- barium titanium manganese selenide Ba2TiMnSe6 in P-3m1, #164, +0.75% biaxial strain in the (0001) plane: SCAN (remark: not the ground state) magnetic moment 0.3 μB/atom
- Pd-Ni compound PdNi in R-3m, #166: BLYP+SOC magnetic moment 0.5 μB/atom
- Cr-Co-In-Ga compound Cr3Co6InGa2 in Immm, #71: PBEsol magnetic moment 0.8 μB/atom
- YNi3Zn2 in P6/mmm, on the lattice of YNi3Cu2: r²SCAN+rVV10 magnetic moment 0.0 μB/atom